Simulation summary

DFT-HSE06 run on Ni₂RbCs₃O₄ (Amm2, #38) finished: average distance from Rb to its 5 nearest neighbors = 3.095 Å
DFT-HSE06 run on Pt₂RbCsFr₂H₄ (Amm2, #38) finished: average distance from Rb to its 5 nearest neighbors = 3.202 Å